Calculated properties

crystal  symmetry  case  method  remark  result
MnAl2O4 spinel  Fd-3m  Ag substituting for Mn, 1 in 8  AM05  doubtful: the moment doesn't fit the electron count, so bands are partly filled on this k-mesh  net spin magnetization integrated over the cell 5.159 Bohr magnetons; maximum local spin moment 4.280 Bohr magnetons
Mg5Se2Te3  C2/m  Mn substituting for Mg (site 3 of 3), 1 in 15  DFT-LDA  -  net spin magnetization integrated over the cell 5 Bohr magnetons; maximum local spin moment 4.138 Bohr magnetons
GaAl5P2As4  Cm  neutral missing aluminum atom (site 2 of 3), supercell size: 36 atoms  GGA-PBE  doubtful: the moment doesn't fit the electron count, so bands are partly filled on this k-mesh  net spin magnetization integrated over the cell 1.11 Bohr magnetons; maximum local spin moment 0.102 Bohr magnetons
Mo2SeTe3  P3m1  Bi substituting for Te (site 6 of 6), 1 in 18  rVV10  doubtful: the moment doesn't fit the electron count, so bands are partly filled on this k-mesh  net spin magnetization integrated over the cell 0.504 Bohr magnetons; maximum local spin moment 0.081 Bohr magnetons
α-quartz GeO2  P3221  In substituting for Ge, 16.7% In  PBE+D3(BJ)  -  net spin magnetization integrated over the cell 1 Bohr magnetons; maximum local spin moment 0.192 Bohr magnetons
GaP  R-3m  neutral P interstitial, 28-atom cell  AM05  doubtful  net spin magnetization integrated over the cell 0.134 Bohr magnetons; maximum local spin moment 0.035 Bohr magnetons
WMoO6  P4/n  neutral missing tungsten atom, supercell size: 32 atoms  GGA-PBEsol  -  net spin magnetization integrated over the cell 2 Bohr magnetons; maximum local spin moment 0.311 Bohr magnetons
Al5PAs3Sb  R3m  tin-for-arsenic substitution (site 1 of 3), 1/12 substitution  GGA-PBEsol  doubtful  net spin magnetization integrated over the cell 0.104 Bohr magnetons; maximum local spin moment 0.012 Bohr magnetons
alpha-lithium nitride  -  neutral missing nitrogen atom, supercell size: 32 atoms  GGA-PBEsol  doubtful  net spin magnetization integrated over the cell 0.499 Bohr magnetons; maximum local spin moment 0.014 Bohr magnetons
KTaO3  Pm-3m  neutral Ta vacancy, 35-atom cell  BLYP  -  net spin magnetization integrated over the cell 5.001 Bohr magnetons; maximum local spin moment 0.506 Bohr magnetons
KNaMg2As2  Pmm2  silicon-for-arsenic substitution (site 2 of 2), -1.5% biaxial strain in the (100) plane, 1/8 doping  GGA-PBEsol  doubtful  net spin magnetization integrated over the cell 0.331 Bohr magnetons; maximum local spin moment 0.049 Bohr magnetons
spinel CdCr2Se4  Fd-3m  neutral Cd-on-Cr antisite, 28-atom cell  r2SCAN meta-GGA  -  net spin magnetization integrated over the cell 20 Bohr magnetons; maximum local spin moment 3.169 Bohr magnetons
AlVC2  P63mc  neutral V vacancy, 32-atom cell  optB88-vdW  doubtful  net spin magnetization integrated over the cell 0.136 Bohr magnetons; maximum local spin moment 0.014 Bohr magnetons
TaNbO5  Pmm2  tin-for-tantalum substitution (5-fold site), 1/4 substitution  GGA-PBE  doubtful  net spin magnetization integrated over the cell 0.179 Bohr magnetons; maximum local spin moment 0.018 Bohr magnetons
MnCl2  C2/m  O substituting for Cl, 1 in 24  DFT-LDA  -  net spin magnetization integrated over the cell 1 Bohr magnetons; maximum local spin moment 4.762 Bohr magnetons
Bi2Sb4Se2Te7  P1  neutral missing antimony atom (site 3 of 4), supercell size: 30 atoms  r²SCAN+rVV10  doubtful  net spin magnetization integrated over the cell 0.196 Bohr magnetons; maximum local spin moment 0.023 Bohr magnetons
SiC (silicon carbide)  Imm2  nitrogen-for-carbon substitution, biaxial ε∥ = +2.25% on (110), 6.25% N  GGA-PBE  doubtful  net spin magnetization integrated over the cell 0.089 Bohr magnetons; maximum local spin moment 0.003 Bohr magnetons
CaBe2CS  P3m1  phosphorus-for-sulfur substitution, +1.2% biaxial strain in the (0001) plane (indexed on the ordered cell), 1 in 6  GGA-PBE  doubtful  net spin magnetization integrated over the cell 0.134 Bohr magnetons; maximum local spin moment 0.010 Bohr magnetons
KFeS2 (potassium dithioferrate)  C2/c  antimony-for-sulfur substitution, 1/16 substitution  DFT-LDA  doubtful  net spin magnetization integrated over the cell 0.040 Bohr magnetons; maximum local spin moment 2.513 Bohr magnetons
MnCr2O4  F-43m  neutral O vacancy (site 1 of 2), 28-atom cell  AM05  -  net spin magnetization integrated over the cell 24 Bohr magnetons; maximum local spin moment 4.466 Bohr magnetons
WCrS2Se2  P3m1  nitrogen-for-sulfur substitution (next to 3 Cr), 1/8 substitution  DFT-LDA  doubtful  net spin magnetization integrated over the cell 0.120 Bohr magnetons; maximum local spin moment 0.048 Bohr magnetons
InGaN2  P-4m2  neutral missing gallium atom, supercell size: 32 atoms  PBE+D3(BJ)  -  net spin magnetization integrated over the cell 3 Bohr magnetons; maximum local spin moment 0.660 Bohr magnetons
BeO (beryllium oxide)  P42/mnm  gallium-for-beryllium substitution, 1/16 substitution  r2SCAN meta-GGA  -  net spin magnetization integrated over the cell 1 Bohr magnetons; maximum local spin moment 0.334 Bohr magnetons
Zr3N4  I41/amd  C substituting for N, 1 in 16  r²SCAN+D3(BJ)-ATM  doubtful: the cell isn't fully relaxed  net spin magnetization integrated over the cell 0.918 Bohr magnetons; maximum local spin moment 0.345 Bohr magnetons
Ca2SnO4  Pbam  Bi substituting for Sn, 1 in 4  DFT-LDA  doubtful  net spin magnetization integrated over the cell 0.498 Bohr magnetons; maximum local spin moment 0.084 Bohr magnetons
Al4Se3S  P3m1  Si substituting for Al (site 2 of 4), 1 in 16  PBE0  doubtful  net spin magnetization integrated over the cell 0.500 Bohr magnetons; maximum local spin moment 0.014 Bohr magnetons
SbAlSe3  P3m1  Ti substituting for Sb, 25% Ti  PBE+D3(BJ)  doubtful: the moment doesn't fit the electron count, so bands are partly filled on this k-mesh  net spin magnetization integrated over the cell 0.777 Bohr magnetons; maximum local spin moment 0.695 Bohr magnetons
Ga2AlAs3  Cm  sulfur-for-arsenic substitution (site 5 of 6), 8.33% S doping  GGA-PBE  doubtful  net spin magnetization integrated over the cell 0.002 Bohr magnetons; maximum local spin moment 0.000 Bohr magnetons
La5LuO9  Cm  nitrogen-for-oxygen substitution (site 2 of 9), 5.56% N doping  GGA-PBEsol  -  net spin magnetization integrated over the cell 0.999 Bohr magnetons
chalcopyrite GaAlN2  -  zinc-for-aluminum substitution, 1/8 substitution  GGA-PBEsol  doubtful  net spin magnetization integrated over the cell 0.327 Bohr magnetons; maximum local spin moment 0.031 Bohr magnetons
aktashite (Cu6Hg3As4S12)  -  phosphorus-for-sulfur substitution (site 4 of 4), 1/12 substitution  DFT-LDA  doubtful  net spin magnetization integrated over the cell 0.001 Bohr magnetons; maximum local spin moment 0.000 Bohr magnetons
CaMg3H8  Immm  neutral missing hydrogen atom (next to 1 Ca, 1 H and 2 Mg), supercell size: 24 atoms  mBJ  -  net spin magnetization integrated over the cell 1 Bohr magnetons; maximum local spin moment 0.073 Bohr magnetons